Calculated properties

r2SCAN meta-GGA run on Ca2CoLa2 (space group No. 123) finished: quadrupole coupling size (Co) = 90.9 MHz, highest NQR line (Co) = 19.5 MHz